compound; space group; case; theory; remark; result; experiment
aluminum nitride (AlN); -; sheared by +0.75% between the [0001] and [1-100] axes; PBEsol; -; "lowest q = 0 optical phonon frequency ν_opt (minus sign if imaginary) 235.5 cm-1; mean electronic dielectric constant ε_∞ 4.564; polarization-averaged long-wavelength refractive index 2.136"; "unstrained AlN (P63mc): electronic permittivity 4.6; unstrained AlN (wurtzite, P63mc): refractive index 2.2 (300 K)"
alpha-magnesium chloride; R-3m, no. 166; -; PBE+D3(BJ); -; "lowest q = 0 optical phonon frequency ν_opt (minus sign if imaginary) 157.0 cm-1; mean electronic dielectric constant ε_∞ 2.871; polarization-averaged long-wavelength refractive index 1.694; Δn (n_e − n_o) -0.077"; refractive index 1.675 (at 589 nm)
MgZnPI; P3m1; -; SevenNet-0 (machine-learned potential); -; lowest q = 0 optical phonon frequency ν_opt (minus sign if imaginary) 30.54 cm-1; -
FeMnB2; Amm2, no. 38; -; SevenNet-0 (machine-learned potential); -; lowest q = 0 optical phonon frequency ν_opt (minus sign if imaginary) 204.8 cm-1; -
AlW; Cmmm, no. 65; at the lattice parameters of TiW; r2SCAN; -; lowest q = 0 optical phonon frequency ν_opt (minus sign if imaginary) -67.64 cm-1; -
tungsten trioxide (WO3); Pm-3m, no. 221; biaxially strained by +1.5% in the (001) plane; PBEsol; -; lowest q = 0 optical phonon frequency ν_opt (minus sign if imaginary) -345.1 cm-1; -
VCoSi; F-43m, no. 216; +3% [001] uniaxial strain; PBEsol; -; lowest q = 0 optical phonon frequency ν_opt (minus sign if imaginary) 281.9 cm-1; -
zircon-type hafnium silicate; -; -; PET-MAD-S 1.6 (machine-learned potential); -; lowest q = 0 optical phonon frequency ν_opt (minus sign if imaginary) 135.9 cm-1; -
LaScSb4; Amm2, no. 38; -; PET-OMat-S (machine-learned potential); -; lowest q = 0 optical phonon frequency ν_opt (minus sign if imaginary) -28.50 cm-1; -
CaPb9Co2; P6/mmm, no. 191; -; PET-OMat-S (machine-learned potential); -; lowest q = 0 optical phonon frequency ν_opt (minus sign if imaginary) -38.04 cm-1; -
baddeleyite-type titanium dioxide; -; -; PBEsol; -; "lowest q = 0 optical phonon frequency ν_opt (minus sign if imaginary) 136.0 cm-1; mean electronic dielectric constant ε_∞ 7.721; polarization-averaged long-wavelength refractive index 2.779"; "TiO2 (phase not stated): refractive index 2.9 (at 488 nm, 298 K); TiO2 (rutile, P42/mnm): electronic permittivity 7.37 (weighted mean over directions)"
In2GaN3; Pm, no. 6; -; GFN1-xTB (tight binding); -; lowest q = 0 optical phonon frequency ν_opt (minus sign if imaginary) 61.29 cm-1; -
ScNbH2; Pmmm, no. 47; +1.6% [100] uniaxial strain; PBE; -; lowest q = 0 optical phonon frequency ν_opt (minus sign if imaginary) 140.2 cm-1; -
AlScO3; Pm-3m, no. 221; -; PBE; -; lowest q = 0 optical phonon frequency ν_opt (minus sign if imaginary) -263.7 cm-1; -
Mg2Cd2SeTe3; Fmm2; +2.4% biaxial strain in the (001) plane; PBEsol; -; lowest q = 0 optical phonon frequency ν_opt (minus sign if imaginary) 44.51 cm-1; -
HfMoO5; C2/m; -0.8% uniaxial strain along [100]; PET-OMat-S (machine-learned potential); -; lowest q = 0 optical phonon frequency ν_opt (minus sign if imaginary) 31.97 cm-1; -
Ge3Sn; P-3m1; +1.6% biaxial strain in the (0001) plane, other dimensions held; PBEsol; -; lowest q = 0 optical phonon frequency ν_opt (minus sign if imaginary) 35.57 cm-1; -
hexagonal tungsten disulfide; -; biaxially strained by -1.5% in the (0001) plane; optB88-vdW; -; lowest q = 0 optical phonon frequency ν_opt (minus sign if imaginary) 32.37 cm-1; -
B1 scandium nitride; -; sheared by +3.38% between the [110] and [001] axes; r2SCAN; -; lowest q = 0 optical phonon frequency ν_opt (minus sign if imaginary) 298.2 cm-1; -
Ti5Nb2N7; C2/m, no. 12; -; PET-OMat-S (machine-learned potential); -; lowest q = 0 optical phonon frequency ν_opt (minus sign if imaginary) 121.6 cm-1; -
AgCuN; Cmce; -; PET-OMAD-S (machine-learned potential); doubtful: it relaxed to a cell whose proportions differ from the given one's by over 8%; lowest q = 0 optical phonon frequency ν_opt (minus sign if imaginary) 48.48 cm-1; -
thallium chloride (TlCl); Cmcm, no. 63; biaxially strained by +1% in the (100) plane; PBEsol; -; "lowest q = 0 optical phonon frequency ν_opt (minus sign if imaginary) 22.19 cm-1; mean electronic dielectric constant ε_∞ 5.266; polarization-averaged long-wavelength refractive index 2.295"; "unstrained TlCl (CsCl type, Pm-3m): electronic permittivity 5.1 (infrared reflectivity oscillator fit); unstrained TlCl (Pm-3m): refractive index 2.2 (at 750 nm)"
Ta4VC5; I4/mmm; -; PET-OMAD-S (machine-learned potential); -; lowest q = 0 optical phonon frequency ν_opt (minus sign if imaginary) 79.38 cm-1; -
Rh3Cu3Al2; R-3m, no. 166; -; MACE-MPA-0 (machine-learned potential); -; lowest q = 0 optical phonon frequency ν_opt (minus sign if imaginary) 66.30 cm-1; -